Q: What does PBEsol give for the neutral lithium vacancy in tetragonal Al2CuLiSe4 (space group I-42m) (32-atom supercell, elemental reference states)?
A: The energy of formation is 2.38 eV.

Task: estimate the vdW-DF2 result for a neutral Cl interstitial in La2PbCl2 (space group P-3m1) (30-atom cell, from the pure elements) (remark: doubtful: it includes the strain energy of another functional's geometry).
Answer: energy of formation -2.03 eV

Q: What does HSE06 give for a neutral strontium self-interstitial in monoclinic Pd7Si2Sr3 (space group C2/m) (36-atom supercell, elemental reference states) (remark: doubtful: it includes the strain energy of another functional's geometry)?
A: The energy of formation is 4.80 eV.

Task: estimate the HSE06+D3(BJ) result for a neutral selenium self-interstitial in hexagonal SSeSn (space group P63mc) (24-atom supercell, elemental reference states) (remark: doubtful: it includes the strain energy of another functional's geometry).
Answer: energy of formation 2.06 eV

Q: What does PBEsol give for the neutral magnesium vacancy in tetragonal ordered Mg0.5Zn0.5La2 (space group P4/mmm) (24-atom supercell, elemental reference states)?
A: The energy of formation is 1.17 eV.

Task: estimate the AM05 result for a neutral antimony-on-aluminum antisite in orthorhombic AlHf2Pt2Sb (space group Fdd2) (24-atom supercell, elemental reference states) (remark: doubtful: it includes the strain energy of another functional's geometry).
Answer: energy of formation 1.61 eV

Task: estimate the r²SCAN+rVV10 result for a neutral silver self-interstitial in rhombohedral Ag12AuSn6 (space group R-3) (38-atom supercell, elemental reference states) (remark: doubtful: it includes the strain energy of another functional's geometry).
Answer: energy of formation -0.32 eV

Task: estimate the r²SCAN+rVV10 result for the neutral hydrogen interstitial in tetragonal Ba2BiFeO6 (space group I4/mmm) (30-atom supercell, elemental reference states) (remark: not the ground state; doubtful: it includes the strain energy of another functional's geometry).
Answer: energy of formation -0.60 eV

Q: What does HSE06 give for the neutral aluminum vacancy in tetragonal AlAs4Ga2In (space group I-42m) (32-atom supercell, elemental reference states) (remark: doubtful: it includes the strain energy of another functional's geometry)?
A: The energy of formation is 4.58 eV.

Task: estimate the r²SCAN result for the neutral indium vacancy (site 3 of 5) in orthorhombic ordered InP0.5As0.5 (space group Pmm2) (32-atom supercell, elemental reference states) (remark: doubtful).
Answer: energy of formation 3.95 eV

Q: What does PET-OMAD-S (machine-learned potential) give for the neutral palladium vacancy in rhombohedral Pd3PtSr2 (space group R-3m) (24-atom supercell, elemental reference states)?
A: The energy of formation is 1.77 eV.

Task: estimate the HSE06 result for a neutral Cu vacancy in Sr2NiCuAs2 (space group P-6m2) (24-atom cell, from the pure elements) (remark: doubtful: it includes the strain energy of another functional's geometry).
Answer: energy of formation 1.16 eV

Q: What does PBEsol give for the neutral aluminum vacancy (site 1 of 5) in orthorhombic Al5As3GaP3 (space group Pmm2) (24-atom supercell, elemental reference states)?
A: The energy of formation is 3.91 eV.

Q: What does LDA give for a neutral O interstitial in CuI3 (space group P-1) (32-atom cell, Cu-rich) (remark: doubtful: it includes the strain energy of another functional's geometry)?
A: The energy of formation is 0.05 eV.

Task: estimate the PET-OMat-S+D3(BJ) (machine-learned potential) result for the neutral phosphorus vacancy in a sheet of CaPS3 (40-atom supercell, elemental reference states).
Answer: energy of formation 3.17 eV

Q: What does r²SCAN give for the neutral hafnium vacancy in monoclinic C2Hf2N5Ti5 (space group C2/m) (42-atom supercell, elemental reference states)?
A: The energy of formation is 4.28 eV.

Task: estimate the HSE06 result for a neutral Pd vacancy (site 3 of 3) in Pd5Au2Cu (space group Pbam) (32-atom cell, from the pure elements) (remark: doubtful: it includes the strain energy of another functional's geometry).
Answer: energy of formation 1.28 eV

Task: estimate the PBEsol result for a neutral La vacancy in LaRuPd2Al4 (space group R-3m) (32-atom cell, from the pure elements).
Answer: energy of formation 3.46 eV

Task: estimate the PBEsol result for a neutral tellurium-on-arsenic antisite (site 2 of 2) in triclinic As3BiLa6Te2 (space group P-1) (36-atom supercell, elemental reference states).
Answer: energy of formation -0.01 eV

Task: estimate the r²SCAN+SOC result for a neutral aluminum self-interstitial in tetragonal AlIn2Mg9 (space group P4/mmm) (48-atom supercell, elemental reference states) (remark: doubtful: it includes the strain energy of another functional's geometry).
Answer: energy of formation 1.53 eV

Q: What does r²SCAN give for the neutral arsenic vacancy (site 1 of 2) in monoclinic As2In5N2P (space group Cm) (30-atom supercell, elemental reference states)?
A: The energy of formation is 1.16 eV.

Q: What does r²SCAN give for the neutral gold vacancy (7-fold site) in orthorhombic Au2BaCa2 (space group Cmc21) (30-atom supercell, elemental reference states)?
A: The energy of formation is 1.68 eV.

Task: estimate the mBEEF result for a neutral silicon-on-molybdenum antisite in tetragonal Ge2MoSi2W (space group P4/mmm) (24-atom supercell, elemental reference states) (remark: doubtful: it includes the strain energy of another functional's geometry).
Answer: energy of formation 4.94 eV

Task: estimate the PBEsol result for a neutral Y interstitial in YPt3P (space group Pm) (30-atom cell, from the pure elements).
Answer: energy of formation 1.18 eV